{"formula": "amorphous InGaZnO4 of low density (5.53 g/cm³)", "case": "O atom (bonded to 1 In, 1 Ga and 1 Zn; 3.62 Å from the defect) at an O vacancy holding one H (charge -1; as H on metal; the missing O was bonded to 1 In, 1 Ga and 2 Zn; nearest metals Zn at 1.9 Å, Ga at 1.9 Å, In at 2.3 Å, Zn at 2.4 Å and Ga at 3.5 Å)", "xc": "r2SCAN meta-GGA", "remark": "such values missed their lab check; a learned potential made the glass; it may ionize in a larger cell; metals trap two of the electrons, and in HSE06 such forms are almost never as stable as charge +1", "¹⁷O C_Q [MHz]": 5.32, "quadrupolar asymmetry parameter ηQ": 0.64}
{"formula": "amorphous In-Ga-Zn oxide (In:Ga:Zn = 4:1:1)", "case": "O atom (bonded to 3 In at 2.05 to 2.15 Å), defect-free, quenched sample 2", "xc": "r2SCAN with semicore states", "remark": "such values missed their lab check; a learned potential made the glass", "¹⁷O C_Q [MHz]": 5.09}
{"formula": "amorphous Ga-Zn-O with Ga:Zn = 2:1", "case": "O atom (bonded to 2 Ga and 1 Zn; 2.92 Å from the defect) at an O vacancy holding two H (charge 0; as two H on metals; the missing O was bonded to 3 Ga; nearest metals Ga at 1.9 Å, Ga at 2.0 Å, Ga at 2.4 Å, Ga at 3.3 Å and Ga at 3.4 Å)", "xc": "r2SCAN meta-GGA", "remark": "such values missed their lab check; a learned potential made the glass", "¹⁷O C_Q [MHz]": 5.46, "quadrupolar asymmetry parameter ηQ": 0.39}
{"formula": "In-Ga-Zn oxide (amorphous, 1:1:4 metal atomic ratio)", "case": "O atom (bonded to 1 Ga and 3 Zn; 3.67 Å from the defect) at an O vacancy holding one H (charge -1; as H on metal; the missing O was bonded to 1 In and 3 Zn; nearest metals Ga at 1.5 Å, In at 1.8 Å, Zn at 2.5 Å, Zn at 2.6 Å and Zn at 3.3 Å)", "xc": "r2SCAN meta-GGA", "remark": "such values missed their lab check; a learned potential made the glass; metals trap two of the electrons, and in HSE06 such forms are almost never as stable as charge +1", "¹⁷O C_Q [MHz]": 4.07, "quadrupolar asymmetry parameter ηQ": 0.49}
{"formula": "In-Ga-Zn oxide (amorphous, 2:1:1 metal atomic ratio)", "case": "O atom (neighbours Ga at 1.84 Å (which has 4 O), Zn at 2.19 Å (4 O), In at 2.26 Å (5 O), In at 2.35 Å (5 O); 2.91 Å from the defect) at an O vacancy (charge 0; the missing O was bonded to 2 In, 1 Ga and 1 Zn; nearest metals Ga at 1.7 Å, In at 2.0 Å, In at 2.2 Å, Zn at 2.2 Å and Zn at 3.1 Å)", "xc": "r2SCAN meta-GGA", "remark": "such values missed their lab check; a learned potential made the glass; it may ionize in a larger cell", "¹⁷O C_Q [MHz]": 3.84, "quadrupolar asymmetry parameter ηQ": 0.77}
{"formula": "In-Ga-Zn oxide (amorphous, 5:1:6 metal atomic ratio)", "case": "O atom (bonded to 1 In and 3 Zn; 3.41 Å from the defect) at interstitial H (charge -1; as H on metal; nearest metals In at 1.8 Å, Zn at 2.2 Å, Zn at 2.5 Å, Zn at 3.2 Å and In at 3.3 Å)", "xc": "HSE06 on r2SCAN geometries", "remark": "such values missed their lab check; a learned potential made the glass; usually not the lowest form at this charge", "¹⁷O C_Q [MHz]": 2.19}
{"formula": "In-Ga-Zn oxide (amorphous, 4:2:3 metal atomic ratio)", "case": "O atom (bonded to 2 In and 2 Zn; 3.64 Å from the defect) at interstitial H (charge +1; as a hydroxyl; nearest metals Zn at 2.5 Å, In at 2.6 Å, Ga at 2.6 Å, In at 3.3 Å and Ga at 3.4 Å)", "xc": "r2SCAN meta-GGA", "remark": "such values missed their lab check; a learned potential made the glass; includes a lasting rearrangement of the glass", "¹⁷O C_Q [MHz]": -2.60, "quadrupolar asymmetry parameter ηQ": 0.08}
{"formula": "amorphous In2O3", "case": "O atom (bonded to 3 In; to 4 In without the defect; 2.83 Å from the defect) at interstitial H (charge +1; as a hydroxyl; nearest metals In at 2.5 Å, In at 2.6 Å, In at 2.7 Å, In at 2.7 Å and In at 2.7 Å)", "xc": "LAK on r2SCAN geometries", "remark": "such values missed their lab check; a learned potential made the glass", "¹⁷O C_Q [MHz]": 2.36}
{"formula": "In-Ga-Zn oxide (amorphous, 1:1:2 metal atomic ratio)", "case": "O atom (bonded to 2 Ga and 1 Zn; 2.87 Å from the defect) at an O vacancy holding one H (charge +1; as H on metal; the missing O was bonded to 2 Ga and 1 Zn; nearest metals Ga at 1.8 Å, Ga at 2.1 Å, Ga at 3.2 Å, Zn at 3.4 Å and Zn at 3.4 Å)", "xc": "r2SCAN meta-GGA", "remark": "such values missed their lab check; a learned potential made the glass; includes a lasting rearrangement of the glass", "¹⁷O C_Q [MHz]": -4.57, "quadrupolar asymmetry parameter ηQ": 0.36}
{"formula": "amorphous In-Ga oxide (In:Ga = 2:1)", "case": "O atom (bonded to 1 In and 2 Ga at 1.81 to 2.19 Å), defect-free, quenched sample 1", "xc": "r2SCAN with semicore states", "remark": "such values missed their lab check; a learned potential made the glass; the sign means little, as η is near 1", "¹⁷O C_Q [MHz]": -3.85}
{"formula": "In-Ga-Zn oxide (amorphous, 3:1:2 metal atomic ratio)", "case": "O atom (bonded to 1 In and 2 Ga; 2.84 Å from the defect) at interstitial H (charge +1; as a hydroxyl; nearest metals Zn at 2.2 Å, Ga at 2.5 Å, In at 2.6 Å, In at 2.9 Å and In at 2.9 Å)", "xc": "LAK on r2SCAN geometries", "remark": "such values missed their lab check; a learned potential made the glass", "¹⁷O C_Q [MHz]": 4.91}
{"formula": "amorphous Ga-Zn oxide (Ga:Zn = 1:2)", "case": "O atom (bonded to 1 Ga and 3 Zn; 3.47 Å from the defect) at interstitial H (charge -1; as a hydroxyl; nearest metals Ga at 2.3 Å, Ga at 2.5 Å, Ga at 2.6 Å, Zn at 3.1 Å and Zn at 3.1 Å)", "xc": "LAK on r2SCAN geometries", "remark": "such values missed their lab check; a learned potential made the glass; metals trap two of the electrons, and in HSE06 such forms are almost never as stable as charge +1", "¹⁷O C_Q [MHz]": 1.33}
{"formula": "amorphous Ga-Zn oxide (Ga:Zn = 1:5)", "case": "O atom (bonded to 4 Zn; to 3 Zn without the defect; 3.64 Å from the defect) at an O vacancy (charge 0; the missing O was bonded to 4 Zn; nearest metals Zn at 1.4 Å, Zn at 1.9 Å, Zn at 1.9 Å, Ga at 3.3 Å and Zn at 3.5 Å)", "xc": "LAK on r2SCAN geometries", "remark": "such values missed their lab check; a learned potential made the glass", "¹⁷O C_Q [MHz]": 3.42}
{"formula": "amorphous In-Zn-O with In:Zn = 1:5", "case": "O atom (bonded to 4 Zn at 1.87 to 1.98 Å), non-defective cell, melt-quench realization 1", "xc": "HSE06 on r2SCAN geometries", "remark": "such values missed their lab check; a learned potential made the glass; the sign means little, as η is near 1", "¹⁷O C_Q [MHz]": -1.44}
{"formula": "amorphous In-Ga-O with In:Ga = 3:1", "case": "O atom (bonded to 4 In; 2.58 Å from the defect) at interstitial H (charge -1; as a hydroxyl; nearest metals In at 2.5 Å, In at 2.7 Å, In at 2.7 Å, In at 2.7 Å and In at 2.8 Å)", "xc": "r2SCAN meta-GGA", "remark": "such values missed their lab check; a learned potential made the glass; it may ionize in a larger cell; metals trap two of the electrons, and in HSE06 such forms are almost never as stable as charge +1", "¹⁷O C_Q [MHz]": 3.16, "quadrupolar asymmetry parameter ηQ": 0.62}
{"formula": "In-Ga-Zn oxide (amorphous, 2:3:1 metal atomic ratio)", "case": "O atom (bonded to 2 In, 1 Ga and 1 Zn; 3.82 Å from the defect) at an O vacancy holding one H (charge +1; as H on metal; the missing O was bonded to 2 In, 1 Ga and 1 Zn; nearest metals Ga at 1.8 Å, In at 2.1 Å, Zn at 2.5 Å, In at 2.5 Å and In at 3.6 Å)", "xc": "HSE06 on r2SCAN geometries", "remark": "such values missed their lab check; a learned potential made the glass", "¹⁷O C_Q [MHz]": 3.33}